Calculated properties

1. hexagonal Ti2InN(0001) on a tetragonal Si3Ge(112) [diamond structure (110)] substrate: r2SCAN+rVV10 closest atomic contact across the interface 2.43 Å, interface dipole barrier 0.300 eV
2. vertical TiNBr/WSi2N4 heterostructure of monolayers: HSE06 with r2SCAN's spin-orbit shift (remark: unreliable, as it has next to no gap) theoretical band gap Eg of the bottom layer 2.73 eV, theoretical band gap Eg of the top layer 1.60 eV
3. orthorhombic CoAsS(010) on a rhombohedral LaCuO2(01-12) substrate: r2SCAN+rVV10 ideal work of separation 0.808 J/m2, closest atomic contact across the interface 2.06 Å, interface dipole barrier 1.12 eV
4. monolayer WSSe (Se side down)/Co(0001) interface: r2SCAN+rVV10 unrelaxed work of separation W_sep 0.955 J/m2, interfacial spacing 2.47 Å, contact work function 5.14 eV, sheet-induced vacuum level shift -0.271 eV
5. Mn5Co6Ga [#65]: r²SCAN magnetization M 1.67 Bohr magnetons per atom
6. P4/nmm ZrS(001) on I41/a SrZnF4(001): r2SCAN+rVV10 closest atomic contact across the interface 2.30 Å, interface dipole barrier 0.287 eV
7. MoSe2 on ZrSeS: r2SCAN+rVV10 areal binding energy 15.4 meV/Å², interlayer spacing 3.41 Å, interfacial dipole step ΔV -0.0633 eV
8. cubic CoSi(100) on a fcc Ag(100) substrate: r2SCAN+rVV10 ideal work of separation 2.19 J/m2, closest atomic contact across the interface 2.45 Å, work function of the film minus that of the substrate 0.279 eV
9. P21/m Ta2Se3(10-1) on P42/nmc HfO2(001), fit 2: r2SCAN+rVV10 with HSE06 band edges (remark: this method failed a lab check: a barrier's change between two metals on one substrate) Ec − EF at the interface 1.90 eV, EF − Ev at the interface 4.41 eV
10. orthorhombic TiGe2(010) on a rhombohedral RbLaS2(0001) substrate: r2SCAN+rVV10 closest atomic contact across the interface 3.53 Å, interface dipole barrier 2.30 eV
11. cubic CaO(100) on top of orthorhombic InI(010): r2SCAN+rVV10 with HSE06 band edges VBO (film − the substrate) -1.21 eV, CBO (film − the substrate) 2.69 eV
12. AlSb0.375As0.625/Al0.75Ga0.25As0.9375Sb0.0625 heterojunction, strained to GaAs (001): HSE06 + SOC CBO (second layer − the first layer) 0.136 eV, VBO (first layer − the second layer) 0.467 eV, theoretical band gap Eg of the first layer 1.18 eV, theoretical band gap Eg of the second layer 1.79 eV
13. orthorhombic MgB7(010) on top of perovskite LaLuO3(001): r2SCAN+rVV10 with HSE06 band edges VBO (film − the substrate) 2.04 eV, CBO (film − the substrate) -2.36 eV
14. vertical SnSe/WSi2N4 heterostructure of monolayers: r2SCAN+rVV10 with HSE06 band edges (remark: this method failed a lab check: barrier for holes) VBO (bottom layer − the top layer) -1.09 eV
15. Ra3Lu4O9(02-27) slab [#166]: r²SCAN surface energy per unit area 1.05 J/m2
16. polar orthorhombic hafnia-structured ZrO2(100)–Mo(110) interface: r2SCAN+rVV10 with HSE06 band edges Ec − EF at the interface 1.22 eV
17. Hf2ZnN(130) slab [#63]: r²SCAN surface energy per unit area 1.95 J/m2
18. GaP/Ga0.625Al0.375P heterojunction, strained to GaP (001): HSE06 + SOC CBO (second layer − the first layer) -0.220 eV, VBO (first layer − the second layer) 0.217 eV, theoretical band gap Eg of the first layer 2.22 eV, theoretical band gap Eg of the second layer 2.21 eV
19. body-centered tetragonal In(110) on an orthorhombic MoP2(111) substrate, coincidence cell 2: r2SCAN+rVV10 ideal work of separation 1.58 J/m2, closest atomic contact across the interface 2.59 Å, work function of the film minus that of the substrate -0.710 eV
20. monoclinic InTaO4(010) on top of orthorhombic AlGaN2(010) [wurtzite (10-10)]: r2SCAN+rVV10 with HSE06 band edges VBO (film − the substrate) -1.66 eV, CBO (film − the substrate) -0.691 eV
21. monoclinic Nb6C5(021) on an antifluorite Ir2P(100) substrate: r2SCAN+rVV10 ideal work of separation 4.38 J/m2, closest atomic contact across the interface 2.03 Å, work function of the film minus that of the substrate -1.78 eV
22. PrPd2As2 [#139]: r²SCAN average volume per atom 19.3 Å3/atom
23. orthorhombic SiS2(010) on top of orthorhombic Sr2Ta2O7(010): r2SCAN+rVV10 with HSE06 band edges VBO (film − the substrate) 0.459 eV, CBO (film − the substrate) -0.0221 eV
24. Pbcn CaNb2O6(010) on F-43m SiC(110): r2SCAN+rVV10 with HSE06 band edges VBO (film − the substrate) -2.99 eV, CBO (film − the substrate) 0.0745 eV